First-principles data

With r2SCAN, we obtain for a Zn substitutional on Co in trigonal Zr6CoSi2 (P31m) (1 out of 6) a ΔE_sub of -0.10 eV. With r2SCAN, we obtain for a Zn substitutional on Cu in orthorhombic ZrCuSi (Pnma) (1 out of 8) a DOS within ~0.4 eV of EF of 0.393 states/eV per atom. With PBEsol, we obtain for the (100) face of tetragonal RhNiP (P4/nmm) (5.2 Å thin film) a DOS within ~0.2 eV of EF of 0.566 states/eV per atom. Calculations on a neutral Mg-on-Ca antisite defect in tetragonal Ca2MgZn4Ge3 (P-4m2) (30-atom simulation cell, with respect to the elemental phases) with PBEsol yield an energy of formation of 1.76 eV. With r2SCAN+SOC, we obtain for the (11-20) face of rhombohedral PtPdAgB (R3m) (9.2 Å thin film) (remark: doubtful: it includes the strain energy of another functional's geometry) an E_surf of 1.45 J m-2. With r2SCAN+SOC, we obtain for the (110) surface of Zr3In2Al (P4/mmm) (8.7 Å film) a DOS within ~0.2 eV of EF of 0.938 states/eV per atom. Calculations on a P substitutional on S (site 1 of 6) in orthorhombic Cd7ZnS8 (Amm2) (1 out of 16) with LDA (remark: doubtful) yield a total spin magnetic moment of the cell of 0.325 Bohr magnetons and a max. atomic spin moment ms of 0.181 Bohr magnetons. Calculations on a neutral B vacancy (site 1 of 3) in tetragonal BaYB12 (P4/mmm) (periodic cell with 28 atoms) with HSE06 yield a DOS within ~0.4 eV of EF of 0.157 states/eV per atom. Calculations on VIr6Rh (P4/mmm) with HISS yield a DOS within ~0.4 eV of EF of 0.627 states/eV per atom. With PBEsol, we obtain for Sr5Ca (P4/mmm) a heat of formation of 0.01 eV atom⁻¹. With HSE06, we obtain for the (311) face of elemental silicon (6.6-Å-thick slab passivated with hydrogen) a slab thickness between the outermost non-H nuclei of 5.287 Å and a minimum interatomic distance excluding H atoms of 2.344 Å. With r2SCAN, we obtain for a neutral O vacancy (next to 3 Si) in orthorhombic ZrSi3O8 (Cmmm) (periodic cell with 24 atoms) a theoretical largest spacing between adjacent energy levels near the Fermi level of 1.521 eV and a theoretical gap between the highest occupied and lowest unoccupied levels of 1.518 eV. Calculations on a Ga substitutional on B in orthorhombic ruthenium diboride (x_Ga = 12.5%) with r2SCAN yield a cell length a of 2.959 Å, a b-axis lattice constant of 4.813 Å, a c-axis lattice parameter of 4.141 Å and a per-atom volume change ΔV/V0 of 9.459 %. With rMS-RPBEl, we obtain for a Zn substitutional on Ni in tetragonal Na2NiH4 (I4/mmm) (1 out of 9) a DOS within ~0.4 eV of EF of 0.146 states/eV per atom. Calculations on tetragonal Zr4IrPt (P4/mcc) with r2SCAN yield an average volume per atom of 20.2 Å³ per atom. With PET-OMat-S (machine-learned potential), we obtain for trigonal CoAg3Cu2 (P3m1) a softest optical mode frequency at q = 0 (negative if unstable) of 40.45 cm^-1. Calculations on CoPdNi2Si4 (Pm) with r2SCAN yield a cell length a of 5.293 Å, a b-axis lattice constant of 3.256 Å, a c-axis lattice parameter of 5.807 Å and a lattice parameter β (conventional cell) of 90.39 degrees. Calculations on a neutral Mg vacancy (next to 5 Se and 1 Te) in triclinic Mg2Pb2Se3Te (P1) (32-atom simulation cell, with respect to the elemental phases) with PBEsol yield an energy of formation of 2.80 eV. With PBEsol, we obtain for a neutral N vacancy (site 4 of 5) in GaAl5N5P (Cm) (36-atom cell, from the pure elements) an energy of formation of 5.53 eV. With SevenNet-l3i5 (machine-learned potential), we obtain for orthorhombic Co21NiPt2 (Immm) a bulk modulus B0 of 167 GPa. Calculations on the (0001) face of hexagonal triiron silicide (P63/mmc) (6.1 Å thin film) with HSE06 yield a theoretical energy band gap of 0.00 eV. Measurements on bulk Fe3Si (Fm-3m) find a band gap of 0 eV (metallic, no gap). With rMS-RPBEl, we obtain for a Cs substitutional on K (12-fold site) in rhombohedral K8Na3Tl13 (R-3m) (1 out of 8) (remark: doubtful: it includes the strain energy of another functional's geometry) a ΔE_sub of 0.21 eV. With r2SCAN+rVV10, we obtain for the neutral H interstitial in hexagonal Nb4VN5 (P-6m2) (40-atom simulation cell, with respect to the elemental phases) an energy of formation of 0.73 eV. With PBEsol+DMFT, we obtain for the (110) face of cubic TiFeIrGa (F-43m) (6.3 Å thin film) a largest long-lived d-shell local moment in the paramagnetic state of 1.605 Bohr magnetons, a largest instantaneous d-shell magnetic moment of 2.262 Bohr magnetons and a QP mass enhancement of 2.221. With r2SCAN, we obtain for the (10-10) face of trigonal FeCo3Ni8 (P-31m) (3.7 Å thin film) a DOS within ~0.2 eV of EF of 0.909 states/eV per atom, a spin polarisation of the electronic states near the Fermi level of -69.15 % and a max. atomic spin moment ms of 3.057 Bohr magnetons. With r2SCAN, we obtain for a (110) film of Sr2Sn2Bi (about 9 Å thick (on the ordered crystal's own axes), with Ge for the outermost Sn) (remark: doubtful) a DOS within ~0.2 eV of EF of 0.653 states/eV per atom. With PBEsol, we obtain for cubic Sr2InSn (Fm-3m) an average volume per atom of 31.8 Å³ per atom. Calculations on trigonal Ru5Ni3 (P3m1) with PBEsol yield a bulk modulus B0 of 290 GPa. Calculations on the (11-20) face of trigonal KNaPH (P3m1) (12.4 Å thin film) with TM (remark: doubtful: it includes the strain energy of another functional's geometry) yield an E_surf of 0.43 J m-2. Calculations on a Ni substitutional on Al in rhombohedral lanthanum aluminum oxide (R-3c) (x_Ni = 7.14%) with PBEsol yield a total spin magnetic moment of the cell of 1 Bohr magnetons and a max. atomic spin moment ms of 0.755 Bohr magnetons. With PET-OMat-S+D3(BJ) (machine-learned potential), we obtain for trigonal Hf3S5Te (P31m) a Voigt–Reuss–Hill shear modulus of 25.51 GPa, a polycrystalline Young's modulus (Hill) of 61.22 GPa, a c11 of 120.0 GPa, a c12 of 21.22 GPa, a c13 of 8.53 GPa and a c33 of 38.12 GPa. Calculations on Ba3In2As2P2 (Cm) with SG4 (remark: doubtful: it includes the strain energy of another functional's geometry) yield a Ba3In2As4–Ba3In2P4 mixing energy (C2/m endmembers as reference) of 3.229 meV/atom.